Simulation summary

With r²SCAN+rVV10 on rev-vdW-DF2 geometries, we obtain for an ordered monolayer of the thiol C18H38S (R-SH → RS* + H*, R = octadecyl, H* on a surface anion) on clean β-Ga2O3(010) (2.91 molecules per nm², 2 per cell) (remark: not checked against measurements; the uncoated surface has a lower, rebuilt form) a monolayer formation energy per molecule from the uncoated substrate and the vapor (negative values favorable) of -3.97 eV.
With binary-encounter-Bethe (BEB) theory on G0W0 levels//ωB97X-D3(BJ), we obtain for gaseous CH2Cl2 (name: dichloromethane) (remark: not checked against measurements) a total electron-impact ionization cross section Q_ion(100 eV) of 9.13 Å², a total electron-impact ionization cross section Q_ion(200 eV) of 7.07 Å², a total electron-impact ionization cross section Q_ion(500 eV) of 4.06 Å² and a total electron-impact ionization cross section Q_ion(1000 eV) of 2.43 Å².
Calculations on the aqueous cleavage of the Ge-Ge bond of Ge(OH)2F-GeH3 (a cluster model of germanium) by HF2⁻ (3 further explicit waters, etchant at 1 mol/L, associative path) with ωB97M-V/SMD//B3LYP-D4 (remark: this method missed its lab check; the change with temperature is unreliable; B3LYP-D4 and ωB97M-V disagree, so the saddle may be misplaced; ωB97M-V's barriers for Ge and SiGe are far above those from measured etch rates) yield a free energy of activation ΔG_act (80 °C, max. rise from reactants or any prior minimum) of 143.1 kJ mol⁻¹ and a log10 of the per-bond transition state theory rate in s⁻¹ at 80 °C in 1 M etchant of -8.3.
With transition-state theory on HSE06//r²SCAN+rVV10 with r²SCAN+rVV10's prefactor, we obtain for a single Sb atom adsorbed on the pristine β-Si3N4(0001) surface (remark: the same calculation in r2SCAN+rVV10 missed its lab check on barriers; the surface is metastable, as it has a lower form) a single-path hopping rate in the most favorable direction at 25 °C of 6.5e-17 s⁻¹, a single-path hopping rate in the most favorable direction at 100 °C of 4.4e-11 s⁻¹, a single-path hopping rate in the most favorable direction at 250 °C of 0.00019 s⁻¹ and a single-path hopping rate in the most favorable direction at 400 °C of 0.93 s⁻¹.
With r²SCAN+rVV10 on rescaled r²SCAN geometries, we obtain for C at a vacancy trap on the Si sublattice of Si3 Ti5 (space group P63/mcm, #193) (C next to 6 Ti, including the vacancy's formation, C taken from diamond, removed Si referred to the pure element) (remark: not checked against measurements) an E_sol (no ZPE) of 1.86 eV.
With RPBE//r²SCAN+rVV10, we obtain for the reaction N-H* + MgCp2 → N-Mg(C5H5)* + CpH (first ligand exchange) on TiN(111), with a full layer of NH in the places of the next N (0.93 nm² cell) (remark: r2SCAN+rVV10 missed its lab check on barriers) an activation energy (largest minimum-to-saddle rise) of 1.28 eV, a transition-state energy relative to the separated reactants of 1.59 eV, an E_a,rev (largest minimum-to-saddle rise) of 1.24 eV and an overall energy barrier including desorption (largest rise from any state to a later one) of 1.59 eV.
With r²SCAN on HSE06 geometries, we obtain for a substitutional Mo impurity at the Al site (Mo_Al) in Al1 N1 (charge +1, spin 1, about C3v symmetry, nucleus: N with 3 Al at 1.90 to 1.92 Å and 1 Mo at 1.96 Å, 1.96 Å from the atom with the most spin, mean of 3 alike) a ¹⁴N NQCC of -0.50 MHz and a Voronoi spin population of the atom of 0.074 electrons.
With optB88-vdW//rev-vdW-DF2, we obtain for the reaction Ni(Me-amd)* → Ni* + Me-amd* on Al-terminated Ni2Al3(10-11) (Me-amd: N,N'-dimethylacetamidinate) (remark: the same calculation in rev-vdW-DF2 missed its lab check) a reaction barrier measured from the adsorbed reactant of 0.55 eV.
Calculations on one impact of a neutral 35 eV Ar atom on Cl-covered GaN(0001), θ = 0.75 per top Ga atom (incident along the normal, on a line that passes 1.42 Å from Cl 1.8 Å above the top and 0.16 Å from Ga 0.1 Å below the top, slab at 0 K, depths below the host's highest atom, negative above it) with r²SCAN molecular dynamics (remark: one trajectory, not a mean) yield a projectile depth position (t = 1 fs) of -5.22 angstrom, a projectile depth position (t = 6 fs) of -4.57 angstrom, a projectile depth position (t = 11 fs) of -3.92 angstrom, a projectile depth position (t = 16.2 fs) of -3.28 angstrom, a projectile depth position (t = 21.7 fs) of -2.64 angstrom and a projectile depth position (t = 28 fs) of -2.02 angstrom.
With HSE, we obtain for a defect pair of a substitutional Al impurity at the Si site and a substitutional Al impurity at the Si site (Al_Si–Al_Si) in O4 Si1 Zr1 (space group I41/amd, #141) (charge -1, spin 1/2, about Cs symmetry, nucleus: Zr with 8 O at 2.11 to 2.34 Å, 2.34 Å from the atom with the most spin) (remark: this charge is never the stable one; the isotropic part is numerically unsure by about 3 MHz; the isotropic part lacks core polarization) a smallest-magnitude principal value of the ⁹¹Zr hyperfine tensor of 6.23 MHz, a ⁹¹Zr principal hyperfine coupling constant of intermediate magnitude of 6.56 MHz and a largest-magnitude principal value of the ⁹¹Zr hyperfine tensor of 7.45 MHz.
With ωB97M-V//ωB97X-D3(BJ), we obtain for gaseous YCl2(NHtBu) (name: (tert-butylamido)dichloroyttrium) (remark: not checked against measurements) a VIE of 8.80 eV, an adiabatic ionisation energy to the rearranged cation of 8.02 eV, an EA_vert of 0.77 eV, an AEA of 0.92 eV and an anion VDE of 1.26 eV.
With r²SCAN+rVV10, we obtain for a single Pt adatom on Au(111) under 1.5% of biaxial tension (remark: not checked against measurements) an adatom migration barrier for hopping in the most favorable direction of 0.201 eV.
With r²SCAN+rVV10, we obtain for SiH2Cl2 on clean anatase TiO2(001) (coverage 0.78 per nm², reacted: split into SiH2Cl (on O and Ti) and Cl (on Ti), 1 Si-Cl bond opened) (remark: not checked against measurements; the real surface's reconstruction is left out; the surface is metastable, as it has a lower form; other products may be lower) an adsorption energy with surface reaction, referenced to the gas-phase molecule (exothermic negative) of -2.68 eV.
With RPBE//rev-vdW-DF2, we obtain for loss of one F atom from adsorbed Al(C2H5)F2 to the surface, forming Al(C2H5)F* and F*, on Al-terminated NiAl(100) (remark: this method puts whole depositions too far uphill) a reaction energy relative to isolated adsorbed species, without coadsorbate interactions of -0.04 eV.
Calculations on an In atom (bonded to 4 O and 1 H; to 5 O without the defect; 2.03 Å from the defect) at an O vacancy holding one H (charge +1; as H on metal; the missing O was bonded to 3 In and 1 Zn; nearest metals In at 2.1 Å, Zn at 2.4 Å, In at 2.6 Å, In at 2.7 Å and In at 3.0 Å) in amorphous In-Zn oxide (In:Zn = 2:1) with HSE06 on r²SCAN geometries (remark: such values missed their lab check, which had only other elements; a learned potential made the glass; includes a lasting rearrangement of the glass) yield a ¹¹⁵In quadrupolar coupling constant C_Q of -174 MHz.
With RPBE molecular dynamics, we obtain for one impact of a neutral 50 eV Ar atom on Mo(110) + 0.5 ML O (3-fold hollow, 2×1) (incident along the normal, on a line that passes 0.97 Å from Mo 0.1 Å below the top and 1.70 Å from Mo at the top, slab at 0 K) (remark: not checked against measurements; one trajectory, not a mean) a KE of reflected Ar of 5.35 eV and a retained energy fraction of reflected Ar of 10.7 %.